DFT results

- CdInAlO<sub>4</sub> (#160), Ga<sub>Cd</sub>, 1 out of 4: PBE lattice constant a 3.358 Å, lattice constant c 26.90 Å, mean distance from the doped site to its 4 nearest neighbours 1.899 Å, change in volume per atom -1.546 %
- TaMoN<sub>2</sub> (#164): PBE lattice constant a 2.895 Å, lattice constant c 5.789 Å
- NbMoGe<sub>4</sub> (#26), Sn<sub>Ge</sub> (site 1 of 4), with 12.5% tin: PBEsol lattice constant a 3.480 Å, lattice constant b 8.805 Å, lattice constant c 6.494 Å, mean distance from the doped site to its 10 nearest neighbours 2.901 Å, change in volume per atom 3.343 %
- BaClBr (#129): PBE lattice constant a 4.931 Å, lattice constant c 8.219 Å
- NiSnBr<sub>6</sub> (#146): rev-vdW-DF2 lattice constant a 6.513 Å, lattice constant c 18.47 Å, density 4.823 g/cm³, mean distance to the nearest neighbour 2.555 Å, mean spacing of the layers 6.155 Å
- ScGa3Al2N6 (Cm): r²SCAN lattice constant a 11.70 Å, lattice constant b 3.212 Å, lattice constant c 7.620 Å, β of the conventional cell 104.2 °
- WMoSe<sub>2</sub>Te<sub>2</sub> (#187): rev-vdW-DF2 lattice constant a 3.418 Å, lattice constant c 13.54 Å
- In<sub>3</sub>GaO<sub>6</sub> (#146), Cd<sub>Ga</sub>, 1 out of 4: PBE lattice constant a 5.497 Å, lattice constant c 14.57 Å, mean distance from the doped site to its 6 nearest neighbours 2.271 Å, change in volume per atom 2.460 %
- In<sub>3</sub>NAs<sub>2</sub> (#156), S<sub>N</sub>, 1 out of 4: r²SCAN lattice constant a 4.157 Å, lattice constant c 10.04 Å, mean distance from the doped site to its 4 nearest neighbours 2.746 Å, change in volume per atom 4.825 %
- lime (CaO): LDA lattice constant a 4.719 Å, density 3.544 g/cm³, mean distance to the nearest neighbour 2.360 Å, shortest distance between two atoms 2.360 Å [observed: a = 4.811 Å (fcc, 298 K), density = 3.345 g/cm³ (298 K)]
- In<sub>2</sub>GaN<sub>3</sub> (#8), Pb<sub>Ga</sub> (site 2 of 2), with 16.7% lead: PBEsol lattice constant a 12.72 Å, lattice constant b 3.446 Å, lattice constant c 8.179 Å, mean distance from the doped site to its 4 nearest neighbours 2.233 Å, change in volume per atom 2.952 %
- TiO<sub>2</sub>-II (#60), P<sub>O</sub>, 1 out of 16: PBEsol lattice constant a 4.576 Å, lattice constant b 5.854 Å, lattice constant c 4.990 Å, mean distance from the doped site to its 3 nearest neighbours 2.212 Å, change in volume per atom 8.754 %
- NbMoSe<sub>4</sub> (#187), Sb<sub>Se</sub> (next to 3 Mo), with 6.25% antimony: rev-vdW-DF2 lattice constant a 3.411 Å, lattice constant c 12.39 Å, mean distance from the doped site to its 3 nearest neighbours 2.745 Å, change in volume per atom -0.719 %
- hcp Cd (P63/mmc), Ag substituting for Cd, under +2% of biaxial strain in the (0001) plane, 6.25% Ag: PBE lattice constant a 3.096 Å, mean distance from the doped site to its 12 nearest neighbours 3.133 Å
- TiSnS<sub>4</sub> (#10): PBE+D3(BJ) lattice constant a 5.572 Å, lattice constant b 3.521 Å, lattice constant c 6.238 Å, density 4.001 g/cm³, mean distance to the nearest neighbour 2.467 Å, β of the conventional cell 91.22 °
- Si<sub>4</sub>GeC (#6): PBEsol lattice constant a 7.467 Å, lattice constant b 3.192 Å, lattice constant c 8.396 Å
- AlN (#225), C<sub>N</sub>, 1 out of 27: PBE lattice constant a 4.085 Å, mean distance from the doped site to its 6 nearest neighbours 2.041 Å, change in volume per atom 0.628 %
- PdAu (#166), In<sub>Pd</sub>, 1 out of 16: PBE lattice constant a 2.881 Å, lattice constant c 13.95 Å, mean distance from the doped site to its 12 nearest neighbours 2.888 Å, change in volume per atom 0.805 %
- KIF<sub>4</sub> (#69), Se<sub>I</sub>, 1 out of 4: r²SCAN lattice constant a 8.769 Å, lattice constant b 8.894 Å, lattice constant c 11.34 Å, mean distance from the doped site to its 4 nearest neighbours 1.916 Å, change in volume per atom -2.053 %
- NbPbS<sub>2</sub> (#194): r²SCAN lattice constant a 3.379 Å, lattice constant c 17.84 Å
- ScGaN<sub>2</sub> (#166): PBEsol lattice constant a 3.109 Å, lattice constant c 14.77 Å, density 5.749 g/cm³, mean distance to the nearest neighbour 2.163 Å, shortest distance between two atoms 2.150 Å
- Ag<sub>2</sub>F (#164), B<sub>F</sub>, 1 out of 9: LDA lattice constant a 2.908 Å, lattice constant c 5.623 Å, mean distance from the doped site to its 6 nearest neighbours 2.288 Å, change in volume per atom 0.242 %
- rock salt TaC (#225): PBE lattice constant a 4.479 Å, density 14.26 g/cm³, mean distance to the nearest neighbour 2.239 Å, shortest distance between two atoms 2.239 Å [observed: a = 4.455 Å (face-centred cubic), density = 14.1 g/cm³]
- Li4H8O4Br3Cl (Pm), Ni substituting for Li (site 3 of 3), 25% Ni: PBEsol lattice constant a 5.472 Å, lattice constant b 7.698 Å, lattice constant c 5.504 Å, mean distance from the doped site to its 2 nearest neighbours 2.013 Å, change in volume per atom -2.301 %